Calculated properties

[MACE-MPA-0 (machine-learned potential)] NbTaTi2O8 (C2/m) (remark: doubtful: the cell and its end members may not have kept one structure): mixing enthalpy with respect to C2/m NbTi3O8 and C2/m NbTa3O8 = -23.93 meV per atom